First-principles data

*SiFCH3 → *SiCH3 + *F on Mo5Si3(110) (Si-terminated) was studied in harmonic transition-state theory on optB88-vdW//rev-vdW-DF2 (remark: the same calculation in rev-vdW-DF2 missed its lab check on barriers), where its log10 k_f(200 °C) in s⁻¹ equals 4.4, its log10 k_f(300 °C) in s⁻¹ equals 5.8, its log10 k_f(400 °C) in s⁻¹ equals 6.8 and its log10 of the reverse reaction rate per site in s⁻¹ at unit coverages and 300 °C equals 8.7.
Within harmonic transition-state theory on RPBE//rev-vdW-DF2, RhCl(CO)2* ⟶ Rh(CO)2* + Cl* on a 12.6 nm⁻² H-precovered, Si-terminated RhSi(011) surface (MnP type, b < a < c) (cell cross-section 1.58 nm^2) (remark: the layer rearranges into a higher form than its reference, and a lower one may exist; it may split as it lands; may be too fast, as any rise to the separated fragments isn't counted) is found to have a log10 k_f(200 °C) in s⁻¹ of 5.0, a log10 k_f(300 °C) in s⁻¹ of 6.3 and a log10 k_f(400 °C) in s⁻¹ of 7.2.
Within LAK with a full core hole on r2SCAN geometries, an O atom (neighbours In at 2.04 Å (which has 5 O), In at 2.08 Å (5 O), In at 2.20 Å (6 O)) in amorphous In-Zn oxide (In:Zn = 5:1) (defect-free, quenched sample 5, 1 eV broadening, energy scale calibrated to ZnO's measured peak) (remark: not checked against measurements; a learned potential made the glass) is found to have a σ_peak (O K-edge absorption, 1st of 5 peaks) of 0.78 Mb, an oxygen K-edge photoabsorption cross section at peak 2 of 5 of 0.70 Mb, an O K-edge XANES intensity at the top of peak 3 of 5 (as a cross section) of 0.66 Mb, an O K-edge XAS peak cross-section (peak 4 of 5) of 0.46 Mb and an O K-edge XAS peak cross-section (peak 5 of 5) of 0.37 Mb.
An ordered monolayer of the alcohol C18H38O (R-OH → RO* + ½ H2, R = octadecyl) on clean Al(111) (4.15 molecules/nm², 2 per cell) was studied in optB88-vdW on rev-vdW-DF2 geometries (remark: not checked against measurements; a thicker slab binds a little more weakly), where its energy of reaction per attached molecule starting from the unfunctionalised substrate and the gas (negative if downhill) equals -3.33 eV.
Within r2SCAN, an interstitial Mn impurity in hydrogenated silicon nitride dielectric (amorphous SiN:H, [H] = 20 at.%) (cell average, taking the minimum-energy configuration from each cell) (remark: not checked against measurements; the glass is a bond-switching model; the guest binds to a flaw of the glass in some cells) is found to have a (2+/0) transition level above the valence band of 1.49 eV.
cation-codoped polar orthorhombic Hf0.5Zr0.5O2 containing Mg (6.25% of cation sites) and Ta (12.5% of cation sites) (stress-free, one Hf13Zr13Ta4Mg2O64 SQS, homogeneous ferroelectric reversal along the tetragonal-mediated path) was studied in r2SCAN (remark: not checked against measurements; the tetragonal structure is distorted), where its switching barrier E_b equals 51.1 meV per formula unit, its ΔE(reversed − initial), same dopant site occupancy equals -8.9 meV per formula unit and its half of the polarisation reversal 2P_s along the c-axis equals 49.6 μC/cm².
A N–Ti defect pair (N_i–Ti_Hf) in monoclinic hafnium oxide (space group P2_1/c) (total spin moment of 0 μB in the -1 charge state and 1 μB in the -2 charge state, with a metastable structure in the -2 charge state) was studied in HISS (remark: one charge is never the lowest (negative U); one vibration describes it poorly; such barriers missed their lab check, and real ones can be far lower), where its classical barrier for electron capture at charge state -1 (configuration-coordinate diagram) equals 0.43 eV and its non-radiative electron-capture barrier by Marcus theory, starting from charge state -1 equals 0.19 eV.
Within r2SCAN on r2SCAN+rVV10 geometries, a surface O atom (bonded to 2 H and Al; donating 2 H bonds to O; level with the adsorbate-free surface's top heavy atom; O-Al 1.79 Å) beside reacted acetic acid (split into C2H3O2 (on Al) and H (on O)) on AlN(0001), with OH on three in four of the top Al atoms and H2O on the rest (coverage 1.00 per nm²) (remark: the slab has an unscreened polarization field; the surface is metastable, as it has a lower form; other products may be lower) is found to have an atoms-in-molecules (AIM) charge on O in the ground state of -1.48 e and a Bader atomic charge q(O) in the core-hole final state, hole charge counted of -0.88 e.
Within PBEsol ΔSCF on r2SCAN+rVV10 geometries, a Si atom (bonded to 4 Cl, and to 2 O of the surface) of intact adsorbed SiCl4 on hydroxylated monoclinic ZrO2(-111) surface (4.5 bridging OH/nm²) (θ = 0.75 nm⁻²) (remark: not checked against measurements; partly dissociated, with a bond stretched by over 18%; a bond of the surface opens) is found to have a Si 2p3/2 binding energy shift relative to Si bonded to 4 Cl in gas-phase SiCl4 of -2.45 eV.
substitutional C on the Si site near the SiO2/4H-SiC(1-100) interface (1.3 Å into 4H-SiC from interface 2, site bonded to 3 C + 1 O) was studied in r2SCAN (remark: one site in one model; one charge is only metastable; the same calculation in HSE06 missed its lab check), where its thermodynamic transition level ε(+1/0) relative to the 4H-SiC valence band maximum equals -0.49 eV, its thermodynamic transition level ε(0/-1) relative to the 4H-SiC valence band maximum equals 3.37 eV, its thermodynamic transition level ε(0/-2) relative to the 4H-SiC valence band maximum equals 3.23 eV and its thermodynamic transition level ε(-1/-2) relative to the 4H-SiC valence band maximum equals 3.08 eV.
An O atom (bonded to 2 Ga and 1 Zn; 2.52 Å from the defect) at an O vacancy with one H 2.4 Å away (charge -1; as H on metal; the missing O was bonded to 3 Ga; the metals nearest to the vacant site are Ga at 1.5 Å, Ga at 1.7 Å, Ga at 2.1 Å, Ga at 3.1 Å and Zn at 3.4 Å) in amorphous Ga-Zn-O with Ga:Zn = 5:1 was studied in r2SCAN (remark: not checked against measurements; a learned potential made the glass; metals trap two of the electrons; without the cell's charged background, about 0.2 eV higher per unit of positive charge; with the core hole its sign may differ), where its initial-state O 1s core-level binding energy shift relative to the O average in the defect-free film equals 0.00 eV and its O 1s binding energy shift without final-state effects, relative to the same atom in the absence of the defect equals -0.26 eV.
Within rev-vdW-DF2, CH2CH2OH adsorbed on the Mo(110) surface precovered with 10.7 × 10^14 O atoms/cm² (cell cross-section 1.12 nm^2) (remark: this method missed its lab check on clean surfaces; the layer rearranges into a lower form than its reference; the layer has a lower arrangement that the search missed) is found to have a formation energy relative to CH4(g), H2O(g) and H2(g) of 1.02 eV and a ΔE_ads relative to the clean surface (positive = weaker adsorption) of 0.12 eV.
An In atom (bonded to 5 O at 2.03 to 2.28 Å; 4.2 Å from the defect's centre; 3.1 Å into the amorphous In2O3 from the interface) at an O vacancy with added N (charge +5; 0.4 Å into the amorphous In2O3 from the interface) in a stack of amorphous In2O3 capped with amorphous HfO2 was studied in PBEsol ΔSCF on HSE06 geometries (remark: atoms' shifts narrowly missed their lab check; one small model of the interface; includes a wider rearrangement of the stack; an unsure alignment; atoms move off their sites; the passivant doesn't stay bonded at the defect; a lower structure may be missing), where its ΔE_B(In 3d) referenced to the average line position inside the a-In2O3 layer without the defect equals 0.30 eV, its In 3d initial-state shift with respect to the average binding energy in the interior of the amorphous In2O3 without the defect equals 0.32 eV and its core-hole screening part of the indium 3d XPS peak shift from the mean position inside the defect-free amorphous In2O3 layer equals -0.02 eV.
An O atom (bonded to 2 Ga and 1 Zn at 1.84 to 2.01 Å) in amorphous In-Ga-Zn oxide (In:Ga:Zn = 1:3:6) (defect-free, quenched sample 8) was studied in HSE06 on r2SCAN geometries (remark: such values missed their lab check; a learned potential made the glass), where its ¹⁷O quadrupolar coupling constant C_Q equals 5.30 MHz.
the reaction of H3PO4 with Si(OH)2F–OSi(OH)3 (model compound for SiO2) that cleaves the Si–O linkage in aqueous solution (explicit solvation by 6 further H2O, 1 mol dm⁻³ etchant, by an associative mechanism) was studied in ωB97M-V/SMD//B3LYP-D4 (remark: this method missed its lab check), where its electronic energy of the post-reactive complex measured from the reactants at infinite separation equals -60.8 kJ/mol.
Co on C's site in C (space group Fd-3m) (net spin 1 μB at charge 0 and 2 μB at charge -1) was studied in DD-r2SCAN (remark: such values missed their lab check), where its vertical emission energy for recombination of a conduction band electron with the defect in charge state 0 equals 1.97 eV, its vertical optical ionization energy, electron to the conduction band, initial charge state -1 equals 2.44 eV, its vertical transition energy for radiative hole capture, initial charge state -1 equals 3.15 eV and its vertical photoionization energy for hole emission from charge state 0 equals 3.62 eV.
Within r2SCAN on r2SCAN+rVV10 geometries, Si_In-substituted γ-InSe (R3m) at an Si fraction of 6.25% on the In site, 1.1×10²¹ cm⁻³ (bulk layered crystal, periodic neutral dopants, site beside 3 Se and 1 In (upper half of its layer, along z), undoped r2SCAN+rVV10 lattice, site symmetry 3m, no SOC) (remark: the same calculation in HSE06 missed its lab check; another form is close in energy, and other methods may prefer it) is found to have a calculated change in the gap between the host-like VBM and CBM on doping of -0.255 eV.
vacancy-compensated C-doped tetragonal ZrO2 (P42/nmc), with C on 1.56% of anion sites and vacancies on 1.56% of O sites (supercell of Zr32CO62, σ_ij = 0 for all components) was studied in HSE06 (remark: not checked against measurements), where its calculated energy band gap (counting any defect levels) equals 3.9 eV.
Within rev-vdW-DF2, CFC(O)O/Ir(100) is found to have a Bader charge on the adsorbate (net) of -0.80 e, a ΔΦ_ads at an area of 1.19 nm² per adsorbate of 0.53 eV and a highest unscaled harmonic adsorbate frequency ω_max of 1753 cm^-1.
C on Si's site next to vanadium (V, which isn't a vacancy) on Si's site in 4H-SiC (space group P63mc) (4H polytype, charge -1, spin 1, on the quasi-cubic site of Si and the quasi-cubic site of Si, about C1 symmetry, nucleus: Si with 4 C at 1.85 to 1.90 Å, 3.03 Å from the atom with the most spin) was studied in r2SCAN on HSE06 geometries, where its atomic spin population (Voronoi partitioning) equals 0.009 electrons.
Within HSE06, a missing Si atom close to the Si3N4/Si(111) heterointerface (4.6 Å on the Si side of interface 1, site bonded to 4 Si atoms) (remark: one site in one model; this method missed its lab check) is found to have an isotropic Si-29 hyperfine coupling constant of the atom with the largest spin density, charge state -1 of -359.6 MHz.
the gas-phase ion-pair formation e⁻ + Nb(iPr)Cl4 → Nb(iPr)Cl3⁺ + Cl⁻ + e⁻ was studied in B2GP-PLYP-D3(BJ)//ωB97X-D3(BJ) (remark: not checked against measurements), where its thermodynamic threshold energy at 0 K equals 6.74 eV.
Within ωB97M-V/C-PCM//B3LYP-D4 with no outer waters, the reaction [Hf(OH)6]²⁻ + C4H6O5 ⇌ [Hf(C4H3O5)(OH)3]²⁻ + 3 H2O in aqueous solution (ligand, in any protonation state: L-malate) (remark: not checked against measurements, and ωB97M-V/SMD's mean absolute error on binding constants is 9.3 log units) is found to have a decadic logarithm of K_eq at 25 °C of 26.7.
the aqueous oxidation of the Si-Si bond of SiH2-SiH2 in the ring SiH2(SiH2)4 (a cluster model of amorphous silicon) by H2O2 (3 more waters included explicitly, 1 mol dm⁻³ etchant, oxidation proceeds stepwise) was studied in ωB97M-V/SMD//B3LYP-D4 (remark: this method missed its lab check), where its ΔG‡(25 °C, largest rise from reactants or any earlier minimum) equals 131.7 kJ/mol, its log10 of the pseudo-first-order Eyring rate constant per bond in s⁻¹ at 25 °C and 1 mol/L etchant equals -10.3 and its log_10 of the per-bond second-order Eyring rate constant (M⁻¹ s⁻¹) at 25 °C in the dilute limit equals -10.3.
Si–C bond cleavage in the SiC or SiCO cluster model Si(OH)F2-CH2SiH3 by H3PO4 in aqueous solution (explicit solvation by 3 further H2O, 1 mol dm⁻³ etchant, by an associative mechanism) was studied in ωB97M-V/C-PCM//B3LYP-D4 (remark: this method missed its lab check), where its ΔG of the reactant complex vs. separated reactants (25 °C) equals 18.1 kJ/mol, its activation free energy from the separated reactants to the first transition state (Si–O bond formation) at 25 °C equals 36.1 kJ/mol, its ΔG(INT) vs. separated reactants (adduct, 25 °C) equals 31.7 kJ/mol, its G_rel of TS2 (Si–C scission + 2 H transfers, 25 °C, zero at isolated reactants) equals 163.7 kJ/mol and its Gibbs free energy of the product complex relative to the separated reactants at 25 °C equals -53.6 kJ/mol.
A Ga atom (neighbours O at 1.83, 1.89 and 1.90 Å; H at 1.62 Å; nearest metal Zn at 2.85 Å; 1.62 Å from the defect) at an O vacancy holding one H (charge +1; as H on metal; the missing O was bonded to 2 Ga and 2 Zn; nearest metals Ga at 1.8 Å, Ga at 2.1 Å, Zn at 2.4 Å, Zn at 2.4 Å and Zn at 3.5 Å) in amorphous Ga-Zn-O with Ga:Zn = 1:1 was studied in LAK ΔSCF on r2SCAN geometries (remark: not checked against measurements; a learned potential made the glass; without the cell's charged background, about 0.2 eV higher per unit of positive charge), where its XPS chemical shift ΔE_b of the Ga 2p level relative to its mean in the defect-free film equals 0.22 eV.
C on Si's site with added H near the interface of SiO2 on Si0.75Ge0.25(001) strained to Si (3.5 Å from interface 1 on the Si0.75Ge0.25 side) was studied in TASK (remark: one site in one model; shallow levels aren't counted), where its preferred charge state in the p-type limit (Fermi level at the Si0.75Ge0.25 VBM) equals 0.00 e and its favored charge state under n-type-limit conditions, E_F = E_C of Si0.75Ge0.25 equals -1 e.
An ordered monolayer of the carboxylic acid C8H8O2 (R-COOH → RCOO* + ½ H2, R = benzyl) on clean Cu(111) (4.55 molecules/nm², 2 per cell) was studied in optB88-vdW on rev-vdW-DF2 geometries (remark: not checked against measurements; noisy by about 0.05 eV), where its work function Φ of the uncoated substrate equals 5.09 eV.
Within B3LYP-D4/C-PCM, the second transition state in the aqueous cleavage of the Si-O bond of Si(OH)F2-OSiH3 (a cluster model of SiO2) by water (6 further explicit waters, in pure water, associative path; at this point: H transfer) is found to have a distance between the central Si and the leaving O of 1.654 Å and an imaginary frequency (absolute value) of 381 cm^-1.
the reaction Rh(CO)2* → Rh(CO)* + CO* on Al/Rh-terminated RhAl(110) precovered with 5.9 Al(CH3) per nm² (cell cross-section 1.01 nm^2) was studied in optB88-vdW//rev-vdW-DF2 (remark: the same calculation in rev-vdW-DF2 missed its lab check on clean surfaces' barriers; the layer rearranges into a higher form than its reference, and a lower one may exist; the saddle has no imaginary mode on a rigid slab), where its reverse barrier referenced to the products adsorbed separately equals 1.19 eV.
diffusion of the pair of substitutional Ta and a vacancy on Ti sites along the (011) twin boundary in C54 TiSi2 (with a the shortest axis and c the longest) was studied in r2SCAN (remark: not checked against measurements), where its energy barrier to migration along [01-1] equals 4.23 eV.
Nd-doped polar orthorhombic HfO2 (Pca2₁) with Nd on 6.25% of cation sites and charge-compensating vacancies on 1.56% of O sites ((111) film, 0% biaxial strain, Hf30Nd2O63 SQS cell, homogeneous polarization switching with polar and spacer layers interchanged) was studied in PBEsol (remark: the same calculation in r2SCAN+rVV10 missed its lab check; real films switch at far lower fields), where its intrinsic switching field from the maximum slope of the energy path, forward equals 13.3 MV/cm and its ideal coercive field from the steepest point of the switching energy profile, backward equals 8.1 MV/cm.